DFT results

Formula  Symmetry  Functional  Result
Re3Te4Br  P-1  r2SCAN+rVV10  magnetization M 0.0 μB/atom
sodium zirconium vanadium fluoride NaZr2VF11  #12  r2SCAN+U  volume per atom 14 Å³/atom
ZnCrF5  C2/c  r2SCAN  ΔE_f -2.8 eV per atom
ScPd2Ag intermetallic  #225  PBE  volume per atom 17 Å³/atom
Li3Ni4IrGa2  R-3m  r2SCAN  shear modulus μ 67 GPa; Young's modulus 172 GPa
FeOF  #38  r2SCAN+rVV10  calculated bandgap energy 2.3 eV
YAuIn intermetallic  #189  PBE  ΔE_f -0.8 eV per atom
Cs2MnCrO4  I-4  r2SCAN  max. atomic moment 3.82 μB; magnetization 0.23 T; E(lowest non-FM order) − E(FM) 9 meV per magnetic atom